Rh3Te4 (P63/mmc) by DFT (r2SCAN) -> ratio of the second-largest to the largest principal plasma energy 0.61, α_sol (flat surface) 38 %, localized surface plasmon resonance quality factor −ε1/ε2 at 1064 nm 0.28, spectral reflectance at 1064 nm 71 %, reflectance difference between polarizations at 1064 nm 3 points
SrCu2Ge2 (I4/mmm) by r2SCAN+rVV10 -> ratio of the second-largest to the largest principal plasma energy 0.80, α_sol (flat surface) 44 %, luminous transmittance in daylight (10 nm film) 40 %, localized surface plasmon resonance quality factor −ε1/ε2 at 633 nm 0.00, spectral reflectance at 633 nm 34 %, reflectance difference between polarizations at 633 nm 3 points
Hf3Al4C6 (R-3m) by DFT (r2SCAN) -> ratio of the second-largest to the largest principal plasma energy 1, α_sol (flat surface) 63 %, luminous transmittance in daylight (10 nm film) 56 %, localized surface plasmon resonance quality factor −ε1/ε2 at 633 nm 0.00, spectral reflectance at 633 nm 35 %, reflectance difference between polarizations at 633 nm 1 points
Ta2CS2 (P-3m1) by DFT (r2SCAN) -> ratio of the second-largest to the largest principal plasma energy 1, α_sol (flat surface) 47 %, luminous transmittance in daylight (10 nm film) 38 %, localized surface plasmon resonance quality factor −ε1/ε2 at 633 nm 0.00, spectral reflectance at 633 nm 54 %, reflectance difference between polarizations at 633 nm 15 points
CuGaAl (F-43m) by DFT (r2SCAN) -> ratio of the second-largest to the largest principal plasma energy 1, α_sol (flat surface) 28 %, luminous transmittance in daylight (10 nm film) 32 %, localized surface plasmon resonance quality factor −ε1/ε2 at 633 nm 0.03, spectral reflectance at 633 nm 41 %, reflectance difference between polarizations at 633 nm 0 points
ScTa2C3 (Immm) by DFT (r2SCAN) -> ratio of the second-largest to the largest principal plasma energy 1, α_sol (flat surface) 50 %, luminous transmittance in daylight (10 nm film) 42 %, localized surface plasmon resonance quality factor −ε1/ε2 at 633 nm 0.00, spectral reflectance at 633 nm 30 %, reflectance difference between polarizations at 633 nm 4 points
Y5Sn2Se5 (I4/mmm) by DFT (r2SCAN) -> ratio of the second-largest to the largest principal plasma energy 1, α_sol (flat surface) 52 %, luminous transmittance in daylight (200 nm film) 0.00 %, localized surface plasmon resonance quality factor −ε1/ε2 at 555 nm 0.00, spectral reflectance at 555 nm 27 %, reflectance difference between polarizations at 555 nm 2 points